Calculated properties

amorphous 1:1:2 indium-gallium-zinc oxide, Ga atom (bonded to 5 O; 3.65 Å from the defect) at interstitial H (charge -1; as H on metal; nearest metals Zn at 1.7 Å, In at 1.9 Å, Zn at 2.3 Å, Zn at 2.9 Å and Ga at 3.1 Å) / DFT-r2SCAN (remark: such values missed their lab check; a learned potential made the glass; usually not the lowest form at this charge; includes a lasting rearrangement of the glass) / ⁷¹Ga C_Q 26.5 MHz / asymmetry parameter η of the electric field gradient tensor 0.61
Si(100)-(2×1), with one H on each dimer atom, band of the rock of CH3 bonded to C (mixed with the C-C stretch of CH3 bonded to C; the higher in wavenumber of 2 such; one mode per cell) at the reacting site after the step Si-H* + Hf(NEtMe)4 → Si-NEtMe* + HfH(NEtMe)3, 1.2 nm² cell / DFT-PBEsol (remark: not checked against measurements; the product may have lower forms; rough, from few k-points) / total in-plane IR intensity per cell (both components added) 1.1 km/mol
gaseous MoCl(NMe2), name: chloro(dimethylamido)molybdenum / PBE0-D3(BJ)//ωB97X-D3(BJ) / triplet–quintet electronic energy gap, E(triplet) − E(quintet) 0.82 eV
NbIr [Pmma], r2SCAN structure, axes b < c < a / HSE06 + Boltzmann transport with a constant relaxation time (remark: the same calculation in r2SCAN missed its lab check on Hall coefficients for a constant mean free path) / ordinary Hall coefficient R0 at 295 K in a weak field parallel to a (negative for electron-like carriers) 1.14 ×10⁻¹⁰ m³/C / normal Hall coefficient at 295 K (low field along b, negative for n-type conduction) 1.58 ×10⁻¹⁰ m³/C / ordinary Hall coefficient R0 in the low-field limit (T = 295 K, H ∥ c, negative for electrons) 0.853 ×10⁻¹⁰ m³/C / 295 K ordinary Hall coeff. (low field, avg. over directions, − for electrons, + for holes) 1.19 ×10⁻¹⁰ m³/C
Hf_Si defect in the first atomic layer of Si-terminated t-MoSi₂(112) / rev-vdW-DF2 / perpendicular height of hafnium measured from the outermost atoms of the clean surface 0.25 Å / off-centre displacement of the hafnium atom 0.32 Å / shortest Hf–Mo distance 2.64 Å / shortest Hf–Si distance 2.71 Å / Bader charge on Hf 1.15 e / maximum displacement of the host atoms 0.18 Å
gas-phase dissociative ionization e⁻ + iPrNH2 → NHiPr⁺ (rearranged) + H + 2 e⁻, parent molecule: isopropylamine / r2SCAN-D4//ωB97X-D3(BJ) / thermodynamic energy threshold E_thr at 0 K 8.93 eV
an interstitial O2 molecule in amorphous In-Zn oxide (In:Zn = 1:3), at a site beside a void where it rests at charge 0 as a triplet O2 molecule, with O bonded to no metal, and O bonded to Zn at 2.30 Å, Fermi level at the conduction band minimum, against O2 gas / DFT-r2SCAN (remark: a learned potential made the glass; not checked against measurements, and a related check on crystals missed; without dispersion; one site in one model) / defect formation energy E^f[X^q] for q = 0 1.02 eV / defect formation energy E^f[X^q] for q = -1 0.69 eV / defect formation energy E^f[X^q] for q = -2 0.55 eV
V_O with added N near the a-HfO₂/a-InGaZn₄O₇ interface, 0.6 Å into the amorphous InGaZn4O7 from interface 1 / DFT-HSE06 (remark: one site in one model) / total spin magnetization in charge state 0 1 Bohr magnetons / minimum bond length at the N atom (N–Ga bond), charge state 0 1.9 Å / IAO charge of the N atom, charge state 0 -0.84 e / highest Hirshfeld atomic spin density, on N, q = 0 0.78 Bohr magnetons
AlN (amorphous), reaction Al-N + HCl → Al-Cl + H-N of one molecule with one Al-N bond, mean over 3 typical bonds / rev-vdW-DF2 on r2SCAN+rVV10 geometries (remark: the same calculation in r2SCAN+rVV10 missed its lab check on reaction energies; a learned potential made the glass; the search is unsure in glasses with a metal; at some sites the attacked bond doesn't fully break) / overall reaction energy from the free gas molecule and guest-free glass to the product (negative if downhill) 2.56 eV
surface reaction CHCHCHCHCO* + O* ⟶ CCHCHCHCO* + OH* on the Co(0001) slab / rev-vdW-DF2 (remark: not checked against measurements) / reaction energy relative to isolated adsorbed species, without coadsorbate interactions 0.20 eV
Ge–Si bond cleavage in Ge(SiH₃)₂F-SiH₃ (a cluster model of SiGe) by F⁻ in aqueous solution, 3 further explicit waters, etchant at 1 mol/L, direct path with no adduct / ωB97M-V/SMD//B3LYP-D4 (remark: this method missed its lab check) / ΔE_elec of the reactant complex vs. separated reactants -39.1 kJ mol⁻¹ / electronic energy of the transition state relative to the separated reactants (Ge-F forms, Ge-O forms, Ge-Si breaks and H transfer) 93.4 kJ/mol / electronic energy change from the isolated reactants to the product complex -60.7 kJ mol⁻¹
aqueous cleavage of the Zn-O bond of Zn(OH)(H2O)2-OGa(OH)2(H2O) (a cluster model of an oxide of In, Ga, Zn or Sn, such as IGZO or ITO) by water, 3 further explicit waters, in pure water, hydrolysis / PBE0-D3(BJ)/SMD//B3LYP-D4 (remark: this method missed its lab check; the metal has fewer neighbors than in many solids, so may react far more easily than its film; the metal may hold too few waters; ωB97M-V's barriers on metals are below measured ones; forms with a further bridge, which can be much lower, were left out) / Gibbs energy of activation at 25 °C taken as the largest increase from the reactants or any preceding minimum 38.5 kJ mol⁻¹ / common logarithm of the transition-state theory (TST) rate per bond per second in pure water at 25 °C 6.1
freestanding (101̄0)-oriented film of wurtzite GaN (P63mc, 3 cation layers thick), bare / one-shot HSE06 on r2SCAN+rVV10 orbitals and geometries (remark: not checked against measurements) / specific surface energy (mean of both faces) 1.76 J m⁻² / ΔE vs. bulk WZ (P63mc) 605.2 meV per cation
gaseous MoO(OH)2, name: dihydroxooxomolybdenum / ωB97M-V//ωB97X-D3(BJ) / contribution of molybdenum 4d atomic orbitals to the molecular orbital holding the excess electron in the relaxed anion 60 % / contribution of molybdenum 5s atomic orbitals to the molecular orbital holding the excess electron in the relaxed anion 33 % / contribution of oxygen 2p atomic orbitals to the molecular orbital holding the excess electron in the relaxed anion 4 % / RMS orbital radius of the additional electron in the relaxed negative ion 1.7 Å
amorphous In-Ga-Zn oxide (In:Ga:Zn = 3:1:2), O atom (bonded to 2 In and 1 Ga; 3.99 Å from the defect) at interstitial H (charge +1; as a hydroxyl; nearest metals Zn at 2.3 Å, Ga at 2.4 Å, Zn at 2.7 Å, In at 2.8 Å and Ga at 2.9 Å) / DFT-r2SCAN (remark: not checked against measurements; a learned potential made the glass; without the cell's charged background, about 0.2 eV higher per unit of positive charge; with the core hole its sign may differ) / initial-state ΔBE(O 1s) vs. the O mean in the defect-free film -0.35 eV / initial-state contribution to the O 1s binding energy shift, referenced to the same atom with no defect present 0.05 eV
gas-phase reaction Ru(C2H5)Cp(CO)2 + Si(NH2)4 → Ru(NHSi(NH2)3)(C2H5)(CO)2 + CpH, second reactant: a molecular model of an amino group; surface modeled: silicon nitride / PW6B95-D3(BJ)//ωB97X-D3(BJ) (remark: not checked against measurements; the saddle lies below the separated products; another of the model's groups binds in the highest saddle, which may lie too low) / ΔH‡ (298 K, singlet path, vs. separated reactants) 95.9 kJ mol⁻¹